Simulation summary

When one N2 molecule in non-crystalline Y₂O₃ is calculated with r2SCAN+rVV10 (remark: not checked against measurements; a learned potential made the glass; in some cells the gas is partly an ion, which semilocal DFT favours, or a lower path may be missing, or counted from a lower form of the glass, or one of the path's saddles is unconfirmed, so the barrier may be too low), the barrier to diffusion (highest point of the easiest path through the glass, relative to the lowest site, median over 5 cells) is 2.49 eV and the barrier to diffusion with zero-point energy (highest point of the easiest path through the glass, relative to the lowest site, median over 5 cells) is 2.49 eV.
We ran PBE0-D3(BJ) on r2SCAN+rVV10 geometries on one He atom in non-crystalline Hf₂Si₂O₅N₂ (at one cell's bottleneck, in a ring of 2 Hf, 2 Si, 2 N and 2 O atoms, centred 1.84 Å from the nearest atom of the undisturbed glass, closest contact He to O 2.06 Å) (remark: not checked against measurements; a learned potential made the glass; a structure isn't fully relaxed) and found that its barrier to diffusion (highest point of the easiest path through the glass, relative to the lowest site) is 1.57 eV.
When one CO molecule in non-crystalline TiSi₂O₆ (at one cell's bottleneck, in a ring of 3 Ti, 4 Si and 7 O atoms, centred 2.13 Å from the nearest atom of the undisturbed glass, closest contact C to O 2.46 Å) is calculated with r2SCAN on r2SCAN+rVV10 geometries (remark: not checked against measurements; a learned potential made the glass; counted from a lower form of the glass), the barrier to diffusion (highest point of the easiest path through the glass, relative to the lowest site) is 1.55 eV.